First-principles data

the product complex of the gas-phase ligand exchange ReF6 + Zn(C2H5)2 → Re(C2H5)F5 + Zn(C2H5)F (doublet) was studied in PBE0-D3(BJ)//ωB97X-D3(BJ) (remark: not checked against measurements; strong spin-orbit coupling is left out), where its ΔH(298 K) relative to separated reactants equals -128.1 kJ/mol. An O atom (bonded to Mo, and to Si of the surface; O-Mo 1.83 Å, O-surface Si 1.74 Å) of intact adsorbed MoO2Cl2 on clean Si(100)-p(2×2) with buckled dimers (adsorption density 0.85 nm⁻²) was studied in r2SCAN+rVV10 (remark: at best metastable, as a reacted form is lower), where its vertical distance above the highest heavy atom of the adsorbate-free surface equals 0.9 Å. Migration of the fluorine interstitial in tungsten monocarbide (P-6m2, No. 187) (F kicks out C and takes its lattice site en route) was studied in PBEsol on rescaled r2SCAN geometries (remark: not checked against measurements; a lower path may have been missed), where its migration barrier for 3D diffusion without ZPE correction equals 3.35 eV and its 3D diffusion barrier with r2SCAN zero-point correction equals 3.30 eV. Ge on Si's site next to Zr on Si's site in α-quartz SiO2 (P3221) (net spin 0 μB at charge 0 and 1 μB at charge -1) was studied in DFT-HSE06 (remark: the same atoms are lower as another defect; the pair isn't bound at some charges; one vibration describes it poorly; such values missed their lab check), where its S_HR in charge state 0, from the geometry of charge state -1 equals 140, its ħΩ (charge 0, 0/-1 configuration coordinate) equals 20 meV, its ħΩ (charge -1, 0/-1 configuration coordinate) equals 23 meV and its emission FWHM at 0 K for hole capture in charge state -1 equals 0.65 eV. Within DFT-r2SCAN, gallium-site indium complexed with an interstitial fluorine atom (In_Ga–F_i) in gallium mononitride (charge -1, Cs symmetry, local vibrational mode: the 2nd highest of 7 found about its light atoms, mostly of atoms other than the defect's F) (remark: further local modes may be missing) is found to have a ν_harm of 825 1/cm and a harmonic frequency ω with nitrogen-15 substituted for one nitrogen-14 atom at a distance of 2.33 Å from the defect's fluorine of 805 1/cm. Within HSE06 on r2SCAN geometries, an In atom (bonded to 6 O at 2.09 to 2.58 Å) in a-InGaZnO (In:Ga:Zn = 3:1:1) (defect-free, melt-quenched sample 8) (remark: such values missed their lab check, which had only other elements; a learned potential made the glass) is found to have a ¹¹⁵In quadrupolar coupling constant C_Q of 169 MHz. aluminum on the silicon site near the interface of SiO2 on polar-face Al0.25Ga0.75N (5.9 Å on the a-SiO2 side of interface 1, Al0.25Ga0.75N(0001) metal face, site bonded to 4 O atoms) was studied in HISS (remark: one site in one model; shallow levels aren't counted), where its q(E_F = E_VBM), Al0.25Ga0.75N equals 1 e and its stable defect charge state at E_F = E_C of Al0.25Ga0.75N equals -1 e. An N atom (bonded to 2 C and Al) of intact adsorbed Al(NMe2)3 on bare CoSi2(111), ending in a Si-Co-Si trilayer (coverage 0.91 per nm²) was studied in r2SCAN ΔSCF on r2SCAN+rVV10 geometries (remark: not checked against measurements), where its initial-state part of the N 1s shift (relative to N bonded to 2 C and Al in gaseous Al(NMe2)3, after adding the adsorbate-free surface's work function) equals 1.02 eV.